Calculated properties

1T-VSe2 in P-3m1, (0001) surface by r2SCAN+rVV10 -> E_surf 0.20 J m-2
RhPd2Be3 in P4/mmm, (001) surface by r2SCAN -> E_surf 1.92 J m-2
AgGaS3Zn in C2221, (130) surface plane by r2SCAN -> E_surf 0.46 J m-2
aluminum chloride (AlCl3) in C2/m, (110) surface plane by r2SCAN+rVV10 -> E_surf 0.09 J m-2
GdZnSi3 in Cmmm, (131) surface by r2SCAN+rVV10 -> E_surf 0.69 J m-2
lithium calcium silicate (Li2CaSiO4) in I-42m, (101) surface plane by r2SCAN -> E_surf 1.17 J m-2
C49 hafnium digermanide, (021) surface plane by r2SCAN -> E_surf 1.04 J m-2
langasite-type Ga5La3O14Sn, (10-10) surface plane by r2SCAN -> E_surf 1.32 J m-2
Ag4CdSr in P-6m2, (11-20) surface plane by r2SCAN -> E_surf 0.81 J m-2
Ni2P3V in Pmc21, (010) surface plane, ISPIN = 1 by r2SCAN -> E_surf 1.04 J m-2
In2Ti2O7 in Fd-3m, (110) surface by r2SCAN (remark: perhaps lowered by a distortion) -> E_surf 1.04 J m-2
CuIn3Sb2Se2 in P-4m2, (001) surface plane by r2SCAN -> E_surf 0.20 J m-2